Calculated properties

At the HSE12s level, Ti6In2N (#164) shows a calculated band gap of 0.00 eV.
At the DFT (PBEsol) level, Cs2CdZrO4 (I-4) shows a conduction-band effective mass of 0.48 m0.
At the r2SCAN meta-GGA level, KAgCdS2 (#13) (remark: without LO-TO splitting) shows a highest phonon wavenumber at q = 0 (without LO–TO splitting) of 338 cm-1.
According to PET-MAD-S 1.6 (machine-learned potential), Al8PAs3Sb4 (R3m) has a ΔE_f of -0.40 eV per atom.
At the r2SCAN+D3(BJ)-ATM level, AlNbO4 (F-43m) shows a calculated band gap of 5.48 eV.
According to HSE06+D3(BJ), 2H-tin disulfide (+3.6% shear, axes [0001] and [11-20]) has a calculated minimum direct band gap of 2.757 eV. In the lab, unstrained SnS2 (CdI2 type, P-3m1) shows a smallest direct gap of 2.88 eV (single crystal, forbidden direct transitions, optical absorption).
According to DFT (PBEsol), ordered Sr0.25Ca0.75S (#123) (uniaxially strained by -1.5% along [110]) has a volume of 23.2 Å³/atom.
According to r2SCAN meta-GGA, CaAu2Ge2 (#139) (constrained to the CaPd2Ge2 lattice) has an ab-plane electron-phonon resistivity at 300 K of 19.54 μΩ cm, a phonon resistivity ρ_ph parallel to c at T = 300 K of 11.05 μΩ cm, an electron-phonon coupling constant λ of 0.463 and a mean free path l_e of conduction electrons at 300 K of 9.594 nm.
According to DFT (PBEsol), CsRbK2Cl4 (P2/m) (remark: without LO-TO splitting) has a highest phonon wavenumber at q = 0 (without LO–TO splitting) of 150 cm-1.
At the EAM (force field) level, AlZr3Ti2 (#123) shows a polycrystalline shear modulus in the Voigt-Reuss-Hill approximation of 24.26 GPa, an aggregate Young's modulus Y (VRH) of 66.86 GPa, an elastic modulus C11 of 142.3 GPa, an elastic modulus C12 of 58.85 GPa, an elastic modulus C13 of 86.33 GPa and an elastic modulus C33 of 90.39 GPa.
At the HSE06 hybrid DFT level, Ti3Co2Ir3 (#189) (remark: without LO-TO splitting) shows a highest phonon wavenumber at q = 0 (without LO–TO splitting) of 292 cm-1.
According to DFT-LDA, AsTe (#139) has a DOS within ~0.2 eV of E_F of 0.353 states/eV per atom and a mean carrier speed at the Fermi energy of 12.12 10⁵ m/s.